Calculated properties

Q: What does HSE06+D3 give for tetragonal BrH4P (space group P4/nmm, #129) (sheared by +3% between the [100] and [001] axes)?
A: The lowest optical phonon at the zone centre (negative if imaginary) is 61.93 cm⁻¹.

Q: What does DFT-r2SCAN give for trigonal LaRbS2 (space group P-3m1, #164)?
A: The lowest optical phonon at the zone centre (negative if imaginary) is 50.11 cm⁻¹, the mean lattice thermal conductivity at 300 K is 2.979 W/(m K), the lattice thermal conductivity across the c axis at 300 K is 3.564 W/(m K), the lattice thermal conductivity along the c axis at 300 K is 1.811 W/(m K) and the mean lattice thermal conductivity at 300 K with a single isotope of each element is 2.994 W/(m K).

Q: What does rVV10 give for monoclinic O2S (space group P21, #4) (P = 6 GPa)?
A: The lowest optical phonon at the zone centre (negative if imaginary) is 87.74 cm⁻¹.

Q: What does DFT-r2SCAN give for thortveitite (O7Sc2Si2) (ε_biax = +2.4% in the (001) plane, all other strains zero)?
A: The lowest optical phonon at the zone centre (negative if imaginary) is 142.8 cm⁻¹, the mean electronic relative permittivity is 3.346 and the long-wavelength refractive index (mean over directions) is 1.829.
As measured, unstrained O7Sc2Si2 (thortveitite, C2/m) has a refractive index of 1.793 (single crystal, at 589 nm, middle principal value).

Task: estimate the DFT-PBEsol result for hexagonal CaH6LuNa (space group P-6, #174) (-1% (0001) biaxial strain).
Answer: lowest optical phonon at the zone centre (negative if imaginary) 50.55 cm⁻¹, mean electronic relative permittivity 4.798, long-wavelength refractive index (mean over directions) 2.191 and birefringence (extraordinary less ordinary index) 0.026

Q: What does DFT-r2SCAN give for orthorhombic Mg3SSe2 (space group Immm, #71) (P = 5 GPa)?
A: The lowest optical phonon at the zone centre (negative if imaginary) is 124.0 cm⁻¹, the mean lattice thermal conductivity at 300 K is 11.14 W/(m K) and the mean lattice thermal conductivity at 300 K with a single isotope of each element is 11.48 W/(m K).

Task: estimate the SG4 result for Hf2TaInC (space group P4/mmm).
Answer: lowest optical phonon at the zone centre (negative if imaginary) 91.32 cm⁻¹

Q: What does DFT-HSE06 give for hexagonal Cu4LaPt (space group P-6m2, #187)?
A: The lowest optical phonon at the zone centre (negative if imaginary) is 50.32 cm⁻¹.

Task: estimate the DFT-r2SCAN result for wurtzite BeO (space group P63mc, #186) (+2% (10-10) biaxial strain).
Answer: lowest optical phonon at the zone centre (negative if imaginary) 331.8 cm⁻¹, mean electronic relative permittivity 2.957 and long-wavelength refractive index (mean over directions) 1.720
As measured, unstrained BeO (P63mc) has an electronic permittivity of 2.9 (from n squared) and a refractive index of 1.71 (average index).

Q: What does PET-MAD-S 1.6 (machine-learned potential) give for WAl5 (space group R32) (+2.4% uniaxial strain along [1-100])?
A: The lowest optical phonon at the zone centre (negative if imaginary) is 145.6 cm⁻¹.

Q: What does rVV10 give for Ba2MnO2Cl2 (space group I4/mmm) (on the lattice of Sr2MnO2Cl2)?
A: The lowest optical phonon at the zone centre (negative if imaginary) is 80.20 cm⁻¹.

Task: estimate the MACE-MPA-0 (machine-learned potential) result for tetragonal EuIO4Sc2 (space group P4/mmm, #123).
Answer: lowest optical phonon at the zone centre (negative if imaginary) -51.82 cm⁻¹

Q: What does GFN1-xTB (tight binding) give for tetragonal Si5Sn (space group I-4m2, #119)?
A: The lowest optical phonon at the zone centre (negative if imaginary) is 67.36 cm⁻¹.

Q: What does DFT-HSE06 give for tetragonal EuRhSi (space group P4/nmm, #129) (remark: doubtful: it relaxed to a cell whose proportions differ from the given one's by over 8%)?
A: The lowest optical phonon at the zone centre (negative if imaginary) is 76.15 cm⁻¹.

Task: estimate the HSE03 result for orthorhombic Cu2S3Sn (space group Imm2, #44) (P = 12 GPa).
Answer: lowest optical phonon at the zone centre (negative if imaginary) 45.78 cm⁻¹

Task: estimate the DFT-r2SCAN result for cubic BaGeSr (space group F-43m, #216) (with the lattice vectors of BaSrSi).
Answer: lowest optical phonon at the zone centre (negative if imaginary) 99.48 cm⁻¹